At the GGA-PBEsol level, Pd_6/α-cristobalite SiO2(101) with 4.9 single Si–OH groups per nm² (lowest-lying isomer found, unreacted with the support) (remark: the same calculation in r2SCAN+rVV10 missed its lab check; may include a change of the surface itself; rests on an intact structure that is metastable against reacting with the surface) shows a splitting energy into 3-atom + 3-atom adsorbed clusters of 3.07 eV.